First-principles data

Calculations on the gas-phase reaction Ru(iPr-amd)2(CO)2 → Ru(iPr-amd)(CO)2 + iPr-amd (iPr-amd: N,N'-diisopropylacetamidinato) with r2SCAN-D4//PBE0-D3(BJ) (remark: not checked against measurements) yield a bond dissociation energy at 298 K (as an enthalpy) of 304.8 kJ/mol.
Calculations on the gas-phase reaction P(NH2)3 → P(NH2)2 + NH2 with r2SCAN-D4//PBE0-D3(BJ) (remark: not checked against measurements) yield a bond dissociation energy at 298 K (as an enthalpy) of 322.4 kJ/mol.
Calculations on the gas-phase reaction ScCp2(iPr) → ScCp2 + iPr with r2SCAN-D4//PBE0-D3(BJ) (remark: not checked against measurements) yield a bond dissociation energy at 298 K (as an enthalpy) of 210.0 kJ/mol.
Calculations on the gas-phase reaction SiMe2 → SiMe + Me with ωB97M-V//PBE0-D3(BJ) yield a bond dissociation energy at 298 K (as an enthalpy) of 317.3 kJ/mol, a G(products) − G(reactants) at 298 K and 1 bar of 275 kJ/mol, a G(products) − G(reactants) at 500 K and 1 bar of 246 kJ/mol and a G(products) − G(reactants) at 700 K and 1 bar of 217 kJ/mol.
Calculations on the gas-phase reaction AlHBr2 → AlBr2 + H with ωB97M-V//PBE0-D3(BJ) (remark: not checked against measurements) yield a bond dissociation energy at 298 K (as an enthalpy) of 348.7 kJ/mol, a G(products) − G(reactants) at 298 K and 1 bar of 314 kJ/mol, a G(products) − G(reactants) at 500 K and 1 bar of 290 kJ/mol and a G(products) − G(reactants) at 700 K and 1 bar of 266 kJ/mol.
With CCSD(T)//PBE0-D3(BJ), we obtain for the gas-phase reaction Sc(OiPr)3 → Sc(OiPr)2 + OiPr (remark: not checked against measurements) a bond dissociation energy at 298 K (as an enthalpy) of 494.7 kJ/mol.
With ωB97M-V//PBE0-D3(BJ), we obtain for the gas-phase reaction SiEt4 → SiEt3 + Et a bond dissociation energy at 298 K (as an enthalpy) of 376.9 kJ/mol, a G(products) − G(reactants) at 298 K and 1 bar of 314 kJ/mol, a G(products) − G(reactants) at 500 K and 1 bar of 271 kJ/mol and a G(products) − G(reactants) at 700 K and 1 bar of 228 kJ/mol.
With ωB97M-V//PBE0-D3(BJ), we obtain for the gas-phase reaction GeEt2 → GeEt + Et a bond dissociation energy at 298 K (as an enthalpy) of 254.4 kJ/mol, a G(products) − G(reactants) at 298 K and 1 bar of 199 kJ/mol, a G(products) − G(reactants) at 500 K and 1 bar of 159 kJ/mol and a G(products) − G(reactants) at 700 K and 1 bar of 120 kJ/mol.
Calculations on the gas-phase reaction Hf(allyl)(NMe2)3 → Hf(NMe2)3 + allyl with r2SCAN-D4//PBE0-D3(BJ) (remark: not checked against measurements) yield a bond dissociation energy at 298 K (as an enthalpy) of 260.8 kJ/mol.
With ωB97M(2)//PBE0-D3(BJ), we obtain for the gas-phase reaction TiCpEt3 → TiCpEt2 + Et a bond dissociation energy at 298 K (as an enthalpy) of 217.5 kJ/mol.
With r2SCAN-D4//PBE0-D3(BJ), we obtain for the gas-phase reaction TiCp(NMe2)3 → TiCp(NMe2)2 + NMe2 (remark: not checked against measurements) a bond dissociation energy at 298 K (as an enthalpy) of 270.5 kJ/mol.
With ωB97M-V//PBE0-D3(BJ), we obtain for the gas-phase reaction ZnCl(NEtMe) → Zn(NEtMe) + Cl a bond dissociation energy at 298 K (as an enthalpy) of 453.3 kJ/mol, a G(products) − G(reactants) at 298 K and 1 bar of 413 kJ/mol, a G(products) − G(reactants) at 500 K and 1 bar of 384 kJ/mol and a G(products) − G(reactants) at 700 K and 1 bar of 355 kJ/mol.
Calculations on the gas-phase reaction Mn(nacnac)2 → Mn(nacnac) + nacnac (nacnac: N,N'-dimethyl-2,4-pentanediiminato) with ωB97M(2)//PBE0-D3(BJ) (remark: not checked against measurements) yield a bond dissociation energy at 298 K (as an enthalpy) of 406.0 kJ/mol.
Calculations on the gas-phase reaction ScCl2(NCO) → ScCl2 + NCO with PBE0-D3(BJ) (remark: not checked against measurements) yield a bond dissociation energy at 298 K (as an enthalpy) of 495.3 kJ/mol and a ΔS of reaction at T = 298 K and p = 1 bar of 157 J/(mol K).
Calculations on the gas-phase reaction BMe2(acac) → BMe2 + acac (acac: acetylacetonato) with r2SCAN-D4//PBE0-D3(BJ) (remark: not checked against measurements) yield a bond dissociation energy at 298 K (as an enthalpy) of 524.7 kJ/mol.
With PBE0-D3(BJ), we obtain for the gas-phase reaction Cr(dmap)3 → Cr(dmap)2 + dmap (dmap: 1-dimethylamino-2-propoxo) (remark: not checked against measurements) a bond dissociation energy at 298 K (as an enthalpy) of 257.7 kJ/mol and a ΔS of reaction at T = 298 K and p = 1 bar of 250 J/(mol K).
With PBE0-D3(BJ), we obtain for the gas-phase reaction InI3 → InI2 + I (remark: not checked against measurements) a bond dissociation energy at 298 K (as an enthalpy) of 242.4 kJ/mol and a ΔS of reaction at T = 298 K and p = 1 bar of 144 J/(mol K).
Calculations on the gas-phase reaction Cu(nacnac)(NCMe) → Cu(nacnac) + MeCN (NCMe: acetonitrile, nacnac: N,N'-dimethyl-2,4-pentanediiminato) with ωB97M-V//PBE0-D3(BJ) (remark: this method missed its lab check) yield a bond dissociation energy at 298 K (as an enthalpy) of 72.2 kJ/mol, a G(products) − G(reactants) at 298 K and 1 bar of 34 kJ/mol, a G(products) − G(reactants) at 500 K and 1 bar of 6 kJ/mol and a G(products) − G(reactants) at 700 K and 1 bar of -23 kJ/mol.
With ωB97M(2)//PBE0-D3(BJ), we obtain for the gas-phase reaction BMe2(iPr) → BMe2 + iPr (remark: not checked against measurements) a bond dissociation energy at 298 K (as an enthalpy) of 407.5 kJ/mol.
With CCSD(T)//PBE0-D3(BJ), we obtain for the gas-phase reaction Re(CF3)(CO)5 → Re(CO)5 + CF3 a bond dissociation energy at 298 K (as an enthalpy) of 293.4 kJ/mol.
With ωB97M-V//PBE0-D3(BJ) in PySCF, we obtain for the gas-phase reaction NbCl4 → NbCl3 + Cl (remark: not checked against measurements) a bond dissociation energy at 298 K (as an enthalpy) of 395.4 kJ/mol.
With PBE0-D3(BJ), we obtain for the gas-phase reaction RhCp(C2H4)2 → RhCp(C2H4) + C2H4 (remark: not checked against measurements) a bond dissociation energy at 298 K (as an enthalpy) of 171.8 kJ/mol and a ΔS of reaction at T = 298 K and p = 1 bar of 159 J/(mol K).
Calculations on the gas-phase reaction GeH2(C2H4) → GeH2 + C2H4 with CCSD(T)//PBE0-D3(BJ) (remark: not checked against measurements) yield a bond dissociation energy at 298 K (as an enthalpy) of 74.1 kJ/mol.
Calculations on the gas-phase reaction Ag(iPr-fmd) → Ag + iPr-fmd (iPr-fmd: N,N'-diisopropylformamidinato) with PBE0-D3(BJ) (remark: not checked against measurements) yield a bond dissociation energy at 298 K (as an enthalpy) of 186.9 kJ/mol and a ΔS of reaction at T = 298 K and p = 1 bar of 140 J/(mol K).